First-principles data

- a-GaZnO (Ga:Zn = 1:5), O atom (bonded to 1 Ga and 3 Zn at 1.92 to 2.26 Å), no defects, quench #6: HSE06 on r2SCAN geometries (remark: such values missed their lab check; a learned potential made the glass) quadrupole coupling C_Q of ¹⁷O 5.91 MHz